Computed values

## amorphous InGaZnO4 quenched at 270 K/ps, O atom (bonded to 2 In and 1 Ga at 1.92 to 2.21 Å), defect-free quenched configuration #4
r2SCAN with semicore states results
remark: such values missed their lab check; a learned potential made the glass; the sign means little, as η is near 1
¹⁷O QCC (C_Q): 5.03 MHz

## B2 MgRh, (111)-oriented single crystal, current direction [10-1], completely diffuse boundary scattering at the surfaces
r2SCAN + a Boltzmann size-effect model results
remark: not checked against measurements; its bulk resistivity comes from a calculation that missed its lab check
thin-film resistivity at 295 K and 5 nm thickness: 12.5 μΩ cm
thin-film resistivity at 295 K and 10 nm thickness: 8.53 μΩ cm
thin-film resistivity at 295 K and 20 nm thickness: 6.34 μΩ cm